## amorphous InGaZnO4 of low density (5.53 g/cm³), Zn atom (bonded to 4 O; 3.51 Å from the defect) at interstitial H (charge -1; as H on metal; nearest metals In at 1.9 Å, In at 2.0 Å, Zn at 2.2 Å, Ga at 3.2 Å and Zn at 3.3 Å)
r²SCAN results
remark: not checked against measurements; a learned potential made the glass; usually not the lowest form at this charge; without the cell's charged background, about 0.2 eV higher per unit of positive charge; with the core hole its sign may differ
initial-state Zn 1s binding-energy shift (relative to its element's mean in the defect-free film): 0.25 eV
initial-state Zn 1s binding-energy shift (relative to the same atom without the defect): -0.15 eV